Computed values

compound	system	functional	remark	C_Q (e²qQ/h) of ⁶⁷Zn [MHz]	asymmetry parameter η of the electric field gradient tensor
amorphous In-Zn oxide (In:Zn = 1:5)	Zn atom (bonded to 3 O and 1 H; to 4 O without the defect; 1.97 Å from the defect) at an O vacancy holding one H (charge +1; as H on metal; the missing O was bonded to 4 Zn; nearest metals Zn at 1.9 Å, Zn at 2.0 Å, Zn at 2.0 Å, Zn at 2.6 Å and In at 3.0 Å)	r2SCAN	such values missed their lab check; a learned potential made the glass	35.3	0.57